First-principles data

Crystal  Space group  Method  Bulk modulus [GPa]
Ti3Ag2  I4/mmm  DFT (PBEsol)  127